DFT results

r2SCAN meta-GGA run on Si at the Σ5 (001) twist boundary in face-centred cubic Cu, A = 0.64 nm² per solute (remark: not checked against measurements) finished: FS segregation energy with the solute in its most stable site on either fracture surface, substitutional site in bulk Cu as zero (negative = bound) = -0.30 eV